HSE06 ΔSCF run on SiO2 on Si(110), Si atom (bonded to 4 Si at 2.35 to 2.37 Å; 3.3 Å from the defect's centre; 4.6 Å into the Si from the interface) at interstitial H (charge +1; 1.4 Å into the Si from the interface) in a stack (remark: atoms' shifts narrowly missed their lab check; one small model of the interface; the frozen core made Si's shifts 12% too large in test molecules) finished: core-level Si 2p binding-energy shift (relative to the mean line inside the Si without the defect) = 0.58 eV
HSE06 ΔSCF on r2SCAN geometries run on diamond cubic Si [Fd-3m], N on Si's site next to Sn on Si's site, charge +1, atom: Si with 1 N at 1.96 Å and 3 Si at 2.39 to 2.42 Å, 2.0 Å from the defect (remark: such values missed their lab check; one k-point can split like atoms by about 0.3 eV; the frozen core may make Si's shifts 10 to 20% too large) finished: core-level Si 2p binding-energy shift (relative to the perfect crystal) = 1.46 eV
r2SCAN ΔSCF on HSE06 geometries run on SiO2 on (11-20) 4H-SiC, Si atom (bonded to 3 O at 1.62 to 1.64 Å and 1 C at 1.80 Å; bonded to the added C; 2.7 Å into the amorphous SiO2 from the interface) at interstitial C (charge -1; spin moment 1 μB; 4.5 Å into the amorphous SiO2 from the interface) in a stack (remark: atoms' shifts narrowly missed their lab check; one small model of the interface; the mean of any spin-split line; the frozen core made Si's shifts 12% too large in test molecules) finished: core-level Si 2p binding-energy shift (relative to the same atom without the defect) = -1.74 eV
PBEsol ΔSCF on r2SCAN geometries run on hafnon (HfSiO4), complex of an O vacancy and O-site F, charge +1, atom: Si with 2 O at 1.65 Å and 1 F at 1.79 Å, 1.3 Å from the defect (remark: such values missed their lab check; the frozen core may make Si's shifts 10 to 20% too large) finished: core-level Si 2p binding-energy shift (relative to the perfect crystal) = 0.02 eV
HSE06 ΔSCF on r2SCAN geometries run on quartz (SiO2) [P3221], O vacancy, charge 0, atom: Si with 3 O at 1.63 to 1.64 Å and 1 Si at 2.41 Å, 1.4 Å from the defect (remark: such values missed their lab check; the frozen core may make Si's shifts 10 to 20% too large) finished: core-level Si 2p binding-energy shift (relative to the perfect crystal) = -0.60 eV
HSE06 ΔSCF run on SiO2 on (110)-oriented Si0.75Ge0.25 strained to match the silicon lattice, Si atom (bonded to 1 H at 1.47 Å, 2 O at 1.62 to 1.63 Å and 1 Si at 2.33 Å; 1.4 Å into the amorphous SiO2 from the interface) in a stack (remark: atoms' shifts narrowly missed their lab check; one small model of the interface; the frozen core made Si's shifts 12% too large in test molecules; includes this model's interface dipole) finished: core-level Si 2p binding-energy shift (relative to the mean line inside the Si0.75Ge0.25) = 1.90 eV